First-principles data

| Compound | Theory | Remark | Energy of the substitutional C above the most stable state of C there [eV] | Energy of the interstitial C above the most stable state of C there [eV] |
|---|---|---|---|---|
| bulk diffusion of C in Rh | r²SCAN | this method missed its lab check | 1.31 | 0.00 |